{"compound": "Mo3S2Se4", "space_group": "P3m1, #156", "method": "DD-r2SCANH", "calculated smallest direct gap [eV]": 1.105}